Calculated properties

Formula & Case & Method & Remark & Formation energy (charge +2) [eV] \\
\hline
O vacancy in amorphous In-Ga-Sn-Zn oxide (In:Ga:Sn:Zn = 2:1:1:2) & mean across sites, E$_F$ at CBM, reservoir ½O$_2$ & HISS & a learned potential made the glass; not checked against measurements & 3.87 \\